Computed values

a-InGaZnO (In:Ga:Zn = 10:1:1), O atom (bonded to 3 In and 1 Zn; 3.22 Å from the defect) at an O vacancy (charge +2; the missing O was bonded to 2 In and 1 Zn; nearest metals In at 2.1 Å, Zn at 2.2 Å, In at 2.6 Å, In at 3.3 Å and In at 3.4 Å) by DFT (r2SCAN) (remark: such values missed their lab check; a learned potential made the glass) => electric quadrupole coupling constant C_Q of the O-17 nucleus 2.63 MHz, electric-field-gradient (EFG) asymmetry η 0.36